corundum (Al₂O₃), point defect C_Al, charge +2, spin 1/2, about C1 symmetry, nucleus: Al with 6 O at 1.86 to 2.02 Å, 2.02 Å from the atom with the most spin / PBEsol on HSE06 geometries (remark: the isotropic part lacks core polarization) / ²⁷Al isotropic hyperfine coupling constant: -11.0 MHz / axial hyperfine coupling constant b of ²⁷Al with A∥ = a + 2b: 0.49 MHz